Formula & Symmetry & System & Method & Remark & Result \\
\hline
Cu(acac)2 adsorbed on Al-terminated θ-CuAl2(001) precovered with 2.7 CH3CH(CH2)CH3 per nm² & - & 1.83 nm² cell, acac: acetylacetonate & rev-vdW-DF2 & this method missed its lab check on clean surfaces; the surface itself rearranges; the layer rearranges into a higher form than its reference, and a lower one may exist; it may split as it lands; the search may have missed a lower arrangement of the layer & binding energy to the surface (negative if bound) -4.41 eV \\
a bilayer of GaSe-type GaInS2 (S-Ga-In-S from the bottom) on HfSe2 in AbC AbbA stacking & - & sites lettered from the bottom, anions in capitals, strained to a common lattice & HSE06 on r2SCAN+rVV10 geometries & not checked against measurements & calculated VBM–CBM gap 1.20 eV \\
Si at the (114)[1$\bar{1}$0] Σ9 STGB of fcc Cu & - & on Cu sites, solute coverage 0.92 atoms/nm² & PBEsol + Landauer transport & the same calculation in r2SCAN missed its lab check on pure metals' clean boundaries; a lower structure may exist; may not be converged & Δγ$_{GB}$ (specific resistance change from the clean GB) 0.037 fΩ m²; resistance–area product (RA) 0.155 fΩ m²; average probability of electron reflection 14.9 %; Landauer G/A 0.9651 ×10¹⁵ S/m² \\
shorted MFM stack of IrAl(110)/o-HfO$_2$(001) (Pca21)/IrAl(110) & - & single-domain slab with 8 cation planes, IrAl in the CsCl structure strained to fit it, atomically abrupt interfaces, polarization measured from the cubic fluorite structure & TASK on r2SCAN+rVV10 geometries & the same calculation in r2SCAN+rVV10 missed its lab check; sensitive to the k-mesh; includes any change in the interface's bonding & ferroelectric modulation of the electron barrier height (polarisation away from minus towards the electrode) -0.27 eV \\
bare Co(0001) slab & - & Mo atom (in ClMoO2; bonded to 2 O and Cl, and to Co of the surface) of the adsorbed product of the step MoO2Cl2 → MoO2Cl* + Cl*, 1.19 nm⁻² coverage & r2SCAN on r2SCAN+rVV10 geometries & the product may have lower forms & Bader atomic charge q(Mo) in the electronic ground state 1.78 e; Bader charge of Mo with the core hole (hole charge included) 1.33 e; ground-state local spin moment of Mo -0.30 μB; spin magnetic moment localised on the molybdenum site with the core-level vacancy present 0.57 μB; Bader electron gain ΔN of the adsorbate in response to core ionization (overestimates the transferred charge) 1.23 \\
beryllium- and tin-codoped wurtzite AlN, with 12.5% and 12.5% of cation sites occupied, respectively & - & stress-free, single Al$_{36}$Be$_6$Sn$_6$N$_{48}$ special quasirandom structure, lowest-barrier path found without constraints for polarization reversal in 48 formula units & HSE06 on r2SCAN+rVV10 geometries & not checked against measurements & transition-state energy for polarization switching, relative to the initial polar state 69.0 meV per formula unit \\
amorphous In-Ga-O with In:Ga = 2:1 & - & O atom (bonded to 3 In and 1 Ga; 2.75 Å from the defect) at an O vacancy (charge 0; the missing O was bonded to 1 In and 2 Ga; nearest metals In at 1.8 Å, Ga at 1.8 Å, Ga at 2.7 Å, Ga at 3.0 Å and In at 3.6 Å) & DFT-r2SCAN & such values missed their lab check; a learned potential made the glass; the structure isn't a minimum in HSE06; it may ionize in a larger cell & ¹⁷O quadrupolar coupling constant C_Q -2.44 MHz; electric field gradient asymmetry parameter 0.89 \\
amorphous phase of In-Ga-Zn-O with 3:2:1 cation stoichiometry & - & Zn atom (neighbours O at 1.97, 2.04, 2.09 and 2.25 Å; H at 1.73 Å; nearest metal Zn at 3.16 Å; 1.73 Å from the defect) at interstitial H (charge -1; as H on metal; nearest metals Zn at 1.7 Å, In at 2.0 Å, Ga at 3.0 Å, In at 3.3 Å and Zn at 3.4 Å) & HSE06 on r2SCAN geometries & such values missed their lab check; a learned potential made the glass; usually not the lowest form at this charge; includes a lasting rearrangement of the glass; the sign means little, as η is near 1 & C_Q(⁶⁷Zn) -7.4 MHz; electric field gradient asymmetry parameter 1 \\
beta-Si$_3$N$_4$ & - & Hf-on-Si substitution neighboring a Hf-on-Si substitution, charge -2, atom: Hf with 5 N at 1.99 to 2.75 Å, part of the defect & DFT-r2SCAN & - & ground-state q$_{Bader}$(Hf) 2.11 e \\
wurtzite GaN & P63mc & Fe on Ga's site next to Sn on Ga's site, charge +1, spin 5/2, about Cs symmetry, nucleus: Fe with 4 N at 1.95 to 1.99 Å, part of the defect and with the most spin & r2SCAN on HSE06 geometries & - & integrated spin magnetization in the atom's Voronoi volume 3.989 electrons \\
3 HfF$_4$ (g) + 6 N$_2$H$_4$ (g) → Hf$_3$N$_4$ (s) + 2 N$_2$ (g) + 4 NH$_3$ (g) + 12 HF (g) & - & - & r2SCAN+rVV10//rev-vdW-DF2 & this method missed its lab check, putting depositions too far uphill & ΔE$_{el}$ for the reaction 2.33 eV; Gibbs reaction energy at 200 °C, all gases at 1 bar each -3.77 eV; Gibbs reaction energy at 300 °C, all gases at 1 bar each -4.86 eV; Gibbs reaction energy at 400 °C, all gases at 1 bar each -5.97 eV \\
quartz (SiO$_2$) & P3$_2$21 & Zr-on-Si substitution neighboring a Zr-on-Si substitution, total spin moment of 1 μB in the +1 charge state and 0 μB in the 0 charge state & DFT-r2SCAN & it has rearranged away from the named sites; the pair isn't bound at some charges; from an extrapolated curve; such barriers missed their lab check, and real ones can be far lower & classical thermal barrier for hole capture from the 1D configuration-coordinate model, starting charge state 0 0.47 eV; activation barrier for capture of a hole at charge 0, Marcus model 0.42 eV \\
amorphous Ga-Zn-O with Ga:Zn = 5:1 & - & Ga atom (bonded to 4 O; 2.21 Å from the defect) at an O vacancy with one H 2.0 Å away (charge -1; as H on metal; the missing O was bonded to 3 Ga; the metals nearest to the vacant site are Ga at 1.2 Å, Ga at 1.5 Å, Ga at 2.9 Å, Ga at 3.3 Å and Ga at 3.5 Å) & HSE06 on r2SCAN geometries & such values missed their lab check; a learned potential made the glass; metals trap two of the electrons; includes a lasting rearrangement of the glass & quadrupole interaction constant C_Q of the ⁷¹Ga nucleus -16.5 MHz \\
Cd_Zn at the 180° domain wall parallel to (21$\bar{3}$0) in hexagonal wurtzite ZnO & - & IDB* domain wall, kink-to-kink distance 2½ cells, step carried by the kinks already present, charge state q = 0, planar defect density of 1 per 89 Å² of wall & LDA on r2SCAN+rVV10 geometries & not checked against measurements & barrier to the wall stepping through the defect in the more favourable direction 0.452 eV; E$_a$ for the wall step through the defect, harder direction 0.455 eV; overall migration barrier of the domain wall past the defect in the easier direction 0.601 eV; highest overall energy barrier for domain-wall motion past the defect in the harder direction 0.632 eV; intrinsic domain-wall motion barrier (no defect) for the same wall area 0.524 eV \\
glassy Ga$_2$O$_3$ & - & Ga atom (bonded to 4 O; 3.49 Å from the defect) at an O vacancy holding two H (charge 0; as two H on metals; the missing O was bonded to 3 Ga; nearest metals Ga at 1.6 Å, Ga at 2.0 Å, Ga at 2.1 Å, Ga at 3.0 Å and Ga at 3.6 Å) & HSE06 on r2SCAN geometries & such values missed their lab check; a learned potential made the glass & quadrupole interaction constant C_Q of the ⁷¹Ga nucleus 9.7 MHz \\
AlN (aluminum nitride) & - & Si-on-Al substitution neighboring a C-on-N substitution, charge +1, spin 1/2, about Cs symmetry, nucleus: Al with 3 N at 1.87 to 1.91 Å and 1 C at 1.99 Å, 1.99 Å from the atom with the most spin, mean of 2 alike & PBEsol on HSE06 geometries & - & e²qQ/h of ²⁷Al 4.01 MHz; integrated spin magnetization in the atom's Voronoi volume 0.012 electrons \\
gaseous MoH(NHSi(OSiH3)3)Cp2 & - & - & ωB97X-D3(BJ) & - & magnitude of the dipole moment 4.83 D \\
CoSi$_2$ (cobalt silicide) & Fm$\bar{3}$m & fluorite structure, hydrostatically stretched to 2 GPa tension then sheared on (001) along [110], all other stresses relaxed, zero strain and stress at the stretched state & DFT-r2SCAN & not checked against measurements; the structure may change to another form before the highest stress; in r2SCAN an instability sets in before the peak & theoretical shear strength at the first true-stress peak 28.3 GPa; γ$_{eng}$ at τ$_{peak}$ 38.5 % \\
TeO$_2$ with an amorphous structure & - & reaction Te-O + H2O → Te-OH + H-O of one molecule with one Te-O bond, single reaction site picked for a low TS: breaking bond 2.13 Å, first shell of attacked Te 4 O, first shell of leaving O 2 Te, angle at leaving atom 112° & PBE0-D3(BJ) on r2SCAN+rVV10 geometries & a learned potential made the glass & calculated E$_g$(Γ) before the molecule arrives 4.68 eV; calculated supercell band gap at Γ with the unreacted molecule nearby 4.59 eV; calculated zone-centre energy gap of the cell at the product geometry 4.47 eV \\
HfCp(NMe2)3 adsorbed on fluorinated anatase TiO2(101), with 5.2 terminal F and 5.2 bridging F per nm² & - & coverage 0.86 per nm², intact & RPBE-D3//r2SCAN+rVV10 & not checked against measurements; the gap nearly closes, so it's sensitive to the cell and method & ΔE$_{ads}$ (negative means binding) -1.50 eV \\
interfacial Ni in the Mo(110)/Ta-TaN(0001) coincidence interface (Ta-terminated TaN, WC structure type) & - & one impurity atom per 1.05 nm², near-coincidence match of 15:14 surface cells, in-plane rotation 0.4°, misfit accommodated by straining TaN 1.4% and -0.7% & DFT-r2SCAN & this method missed its lab check; an idealized interface, with no sites tried inside the TaN; the host has moments that may be an artifact & Δ(2γ_int) per solute atom in the Rice-Wang model, solute on the TaN fracture surface (negative = embrittling) -0.68 eV; solute-induced change in the work of separation per unit area, with the solute left on the TaN fracture surface -0.10 J/m^2 \\
trigonally bonded (sp²) a-BN & - & reaction B-N + HBr → B-Br + H-N of one molecule with one B-N bond, arithmetic mean across 2 typical bonds & r2SCAN on r2SCAN+rVV10 geometries & barely checked against measurements; the glass is a bond-switching model; probably about 0.2 eV too low, to judge by coupled cluster on molecules; many such bonds gave no path; the molecule may have easier ways to react & transition state energy E$_{TS}$ (referenced to the free gas and pristine glass) 3.00 eV; activation energy E$_a$ from the lowest-energy pre-reaction state at the bond 2.34 eV \\
Mo$_3$Si (molybdenum silicide) & Pm$\bar{3}$n & Zr-on-Si substitution, chemical potentials bounded by the elemental phases or spontaneous vacancy formation, competing compounds not considered & DFT-r2SCAN & not checked against measurements & solution energy of Zr under Mo-rich conditions, relative to bulk Zr 1.37 eV; solution energy of Zr under Si-rich conditions, relative to bulk Zr 2.70 eV \\
the gas-phase ligand exchange InH2F + SiH4 → InH3 + SiH3F & - & - & ωB97X-D3(BJ) & - & In–H internuclear separation for the new bond in the first-listed product 1.72 Å; MBO of the newly formed In–H bond in product 1 0.96; Hirshfeld charge of In in the first product 0.45 e; r(Si–F) for the bond formed in the second product 1.61 Å; Mayer bond order of the second product's new silicon–fluorine bond 1.06; Hirshfeld charge on Si in the second product 0.43 e \\